ZrOSe (P2_13) by r2SCAN (remark: signs depend on the cell's orientation) -> linear EO (Pockels) coefficient r41 -3.08 pm/V
rhabdophane-type NdPO4 by r2SCAN (remark: signs depend on the cell's orientation) -> linear EO (Pockels) coefficient r41 0.06 pm/V
Ca3GeS4 (Pmm2) by r2SCAN (remark: signs depend on the cell's orientation) -> linear EO (Pockels) coefficient r51 148 pm/V, linear EO (Pockels) coefficient r33 9.52 pm/V, linear EO (Pockels) coefficient r13 9.44 pm/V, linear EO (Pockels) coefficient r42 3.63 pm/V, linear EO (Pockels) coefficient r23 0.59 pm/V
Li2SeO4·H2O (P21) by r2SCAN (remark: signs depend on the cell's orientation) -> linear EO (Pockels) coefficient r22 -1.08 pm/V, linear EO (Pockels) coefficient r32 -0.76 pm/V, linear EO (Pockels) coefficient r52 -0.73 pm/V, linear EO (Pockels) coefficient r12 0.34 pm/V, linear EO (Pockels) coefficient r41 -0.27 pm/V, linear EO (Pockels) coefficient r43 -0.07 pm/V
YAgSeS (P21) by r2SCAN (remark: signs depend on the cell's orientation) -> linear EO (Pockels) coefficient r41 0.38 pm/V, linear EO (Pockels) coefficient r12 -0.29 pm/V
Ag2GeSiS4 (Pmn2_1) by r2SCAN (remark: signs depend on the cell's orientation) -> linear EO (Pockels) coefficient r51 9.80 pm/V, linear EO (Pockels) coefficient r13 1.38 pm/V, linear EO (Pockels) coefficient r42 1.37 pm/V, linear EO (Pockels) coefficient r33 -1.27 pm/V, linear EO (Pockels) coefficient r23 1.03 pm/V
La6Al2SiS14 (P3) by r2SCAN (remark: signs depend on the cell's orientation) -> linear EO (Pockels) coefficient r33 -1.16 pm/V, linear EO (Pockels) coefficient r11 -0.54 pm/V, linear EO (Pockels) coefficient r22 -0.27 pm/V, linear EO (Pockels) coefficient r13 -0.08 pm/V, linear EO (Pockels) coefficient r41 0.05 pm/V, linear EO (Pockels) coefficient r51 -0.03 pm/V
ordered WSe0.5S1.5 (Pm) by r2SCAN and r2SCAN+rVV10 (remark: signs depend on the cell's orientation) -> linear EO (Pockels) coefficient r31 0.02 pm/V, linear EO (Pockels) coefficient r13 0.01 pm/V, linear EO (Pockels) coefficient r53 0.01 pm/V, linear EO (Pockels) coefficient r23 0.01 pm/V
Sr2ScAlO5 (Ima2) by r2SCAN (remark: signs depend on the cell's orientation) -> linear EO (Pockels) coefficient r33 -2.19 pm/V, linear EO (Pockels) coefficient r13 0.87 pm/V, linear EO (Pockels) coefficient r42 0.28 pm/V, linear EO (Pockels) coefficient r51 0.27 pm/V, linear EO (Pockels) coefficient r23 -0.17 pm/V
Ba2Nb2O7 (Cmc21) by r2SCAN (remark: signs depend on the cell's orientation) -> linear EO (Pockels) coefficient r51 -41.4 pm/V, linear EO (Pockels) coefficient r33 -16.0 pm/V, linear EO (Pockels) coefficient r13 -6.93 pm/V, linear EO (Pockels) coefficient r23 -3.35 pm/V, linear EO (Pockels) coefficient r42 -0.93 pm/V
Sr3Ta6Si4O26 (P-62m) by r2SCAN (remark: signs depend on the cell's orientation) -> linear EO (Pockels) coefficient r11 -0.21 pm/V
Zn4B6O13 (I-43m) by r2SCAN (remark: signs depend on the cell's orientation) -> linear EO (Pockels) coefficient r41 0.13 pm/V